YHf₄N₆ (space group C2/m) / r2SCAN meta-GGA / modulus of rigidity (G) 142 GPa / Young's modulus 347 GPa
SrPd₂Al (space group Pnma), (011) surface / r2SCAN meta-GGA / surface formation energy 0.89 J/m^2
Sr₃Bi₄ (space group Cmcm), (112) surface / r2SCAN meta-GGA / electron work function 3.65 eV
wolframite-type ScTaO₄ (space group P2/c) / r2SCAN (on a learned potential's structures, which DFT didn't relax again where its forces were small, with any size correction from that potential's own relaxations) (remark: here with no correction for the supercell's size) / oxygen vacancy migration energy for three-dimensional diffusion 1.81 eV